Calculated properties

α-cristobalite SiO2 (101) with silanol number α_OH = 4.9 nm⁻² (single silanols), surface O atom (bonded to Si, and to Sn of the adsorbate; 0.3 Å below the adsorbate-free surface's top heavy atom) beside the adsorbed product of the step O-SnCl* + Sb(SiMe3)3 → O-Sn(Sb(SiMe3)2)* + SiMe3Cl (earlier: SnCl2 binds at O-H and loses Cl as HCl), surface coverage 0.61 nm⁻² | r2SCAN ΔSCF on r2SCAN+rVV10 geometries (remark: its lab check passed, but had no case like this; the product may have lower forms; less sure, as electrons probably drifted into a level that the hole pulls down) | core-level O 1s binding energy (from the vacuum level of the adsorbate-free surface, calibrated to one measured line): 535.92 eV | core-level O 1s binding-energy shift (relative to the substrate's own line): -2.05 eV | final-state (screening) part of the O 1s shift (relative to the substrate's own line): -0.94 eV
hydroxylated α-Al2O3(0001) surface with 15.3 bridging OH groups per nm², O atom (in C4H10AlO4; bonded to O and C) of the adsorbed product of the step O-AlMe(OiPr)* + O3 → O-AlMe(OCMe2-OOOH)* (earlier: AlMe2(OiPr) monomer binds at O-H and loses Me as CH4), surface coverage 0.73 nm⁻² | HSE06 ΔSCF on r2SCAN+rVV10 geometries (remark: its lab check passed, but had no case like this; the product may have lower forms; less sure, as electrons probably drifted into a level that the hole pulls down) | core-level O 1s binding energy (from the vacuum level of the adsorbate-free surface, calibrated to one measured line): 537.57 eV | core-level O 1s binding-energy shift (relative to the substrate's own line): 3.41 eV
clean m-HfO2(-111), O atom (bonded to C; one of 3 alike) of intact adsorbed dicobalt hexacarbonyl tert-butylacetylene, surface coverage 0.76 nm⁻² | r2SCAN ΔSCF on r2SCAN+rVV10 geometries (remark: its lab check passed, but had no case like this; at best metastable, as a reacted form is lower; less sure, as electrons probably drifted into a level that the hole pulls down) | core-level O 1s binding energy (from the vacuum level of the adsorbate-free surface, calibrated to one measured line): 538.25 eV | core-level O 1s binding-energy shift (relative to the substrate's own line): 2.77 eV | final-state (screening) part of the O 1s shift (relative to the substrate's own line): 0.58 eV
bare anatase TiO2(101), O atom (bonded to 2 H, and to Ti of the surface; donating 2 H bonds to O) of intact adsorbed H2O, coverage 0.86 per nm² | r2SCAN ΔSCF on r2SCAN+rVV10 geometries | core-level O 1s binding energy (from the vacuum level of the adsorbate-free surface, calibrated to one measured line): 539.38 eV | core-level O 1s binding-energy shift (relative to the substrate's own line): 3.80 eV | initial-state part of the O 1s shift (relative to the substrate's own line): 1.18 eV | final-state (screening) part of the O 1s shift (relative to the substrate's own line): 2.62 eV
fluorinated ZnO(10-10) (wurtzite) with F at 11.9 per nm², O atom (bonded to H and C, and to Zn of the surface; donating an H bond to F) of intact adsorbed iPrOH, surface coverage 0.75 nm⁻² | PBEsol ΔSCF on r2SCAN+rVV10 geometries (remark: its lab check passed, but had no case like this; the surface is metastable, as it has a lower form; a bond of the surface opens) | core-level O 1s binding energy (from the vacuum level of the adsorbate-free surface, calibrated to one measured line): 539.64 eV | core-level O 1s binding-energy shift (relative to the substrate's own line): 2.45 eV
non-crystalline Ta2O5 carrying 4.7 OH per nm² of surface, O atom (bonded to C, and to Ta of the surface) of intact adsorbed acetic acid, surface coverage 0.79 nm⁻² | r2SCAN ΔSCF on r2SCAN+rVV10 geometries (remark: its lab check passed, but had no case like this; one small patch, and a learned potential made the glass; the surface is metastable, as it has a lower form; at best metastable, as a reacted form is lower) | core-level O 1s binding energy (from the vacuum level of the adsorbate-free surface, calibrated to one measured line): 537.39 eV | core-level O 1s binding-energy shift (relative to the substrate's own line): 2.16 eV | initial-state part of the O 1s shift (relative to the substrate's own line): 0.83 eV | final-state (screening) part of the O 1s shift (relative to the substrate's own line): 1.33 eV